Calculated properties

Compound & Symmetry & Theory & Remark & Result \\
\hline
PdPt6Cu5 & P2/m & r²SCAN & - & worst-axis resistivity scaling figure of merit ρ_0 × λ 12.9 ×10⁻¹⁶ Ω m² \\
Ca2C2I & P-1, #2 & r²SCAN & - & NN C–C separation 1.28 Å; nearest-neighbour Ca–C distance 2.42 Å; nearest-neighbour Ca–I distance 3.24 Å \\
YMgB5O10 & P21/c & HSE & - & theoretical lowest direct bandgap 8.00 eV; theoretical electronic band gap E_g with SOC included 7.96 eV \\
K2CrH2F8 & P21/c & r2SCAN+U & - & spontaneous magnetization 0.13 T \\
Y2RhPd3Ga4 & P-4m2, #115 & r²SCAN & - & ε_2^inter(3 eV) 6.3; ε_2^inter(5 eV) 6.1 \\
La6ZnGa5 & Immm, #71 & r²SCAN & - & unscreened free-electron (Drude) plasma energy 2.94 eV; lowest-energy plasmon 12.41 eV; quasi-static Q_LSPR (−ε_1/ε_2) at 633 nm 0.06; α_s (opaque sample) 39 %; daylight transmission at 10 nm thickness 18 %; hyperbolic window width 0.00 eV \\
Ba3YSb2O9 & P-3m1, #164 & r²SCAN & metallic, and in good metals electrons carry most of the heat & B/G 1.67; longitudinal sound velocity 6.17 km/s; speed of sound (transverse waves) 3.56 km/s; mean sound speed 3.95 km/s; Debye temperature (Θ_D) 476 K; minimal lattice thermal conductivity (k_min) 1.2 W/(m K) \\
BaMn2V2O8 & R-3, #148 & r2SCAN+U & - & nearest-neighbour V–O distance 1.66 Å; nearest-neighbour Mn–O distance 2.14 Å; nearest-neighbour Ba–O distance 3.00 Å \\
YMgAlS4 & Imma & r²SCAN & - & ΔE_hull 63 meV/atom; cohesive energy of the solid 4.77 eV per atom; D_calc 2.97 g/cc \\
Rb2Au2PaTe4 & C2/m, #12 & r2SCAN+rVV10 shifted to the HSE06 gap & - & zero-frequency electronic refractive index 2.69; high-frequency relative permittivity 7.22; n(589 nm) 3.00; double refraction at long wavelengths 0.488; Δn at 589 nm 0.431; direct absorption onset at α = 1 μm⁻¹ 1.60 eV \\
Cs2CuCdCl6 & I4/mmm, #139 & r2SCAN+rVV10 & - & magnetic moment 0.00 Bohr magnetons per atom \\
Sr2CoF6 & P21/c, #14 & r2SCAN+U & - & G-modulus 22.3 GPa; E 57.2 GPa; Poisson ratio 0.28; D_calc 4.37 g/cc; bulk modulus B 37.0 GPa; universal anisotropy 1.6 \\